DFT results

Task: estimate the r2SCAN meta-GGA result for AuBa (Pnma, #62) (uniaxial strain ∥ [010]: +0.75%).
Answer: density of electronic states g(E) within roughly 0.2 eV on either side of the Fermi level 0.631 states/eV per atom, E_strained − E_unstrained 0.128 meV atom⁻¹ and uniaxial stress (+ tensile, − compressive) 0.147 GPa

Task: estimate the DFT (PBEsol) result for Sn2PbSrO6 (I-42m, #121) ((100) biaxial strain, ε = +1.5%).
Answer: conduction-band effective mass 0.44 mₑ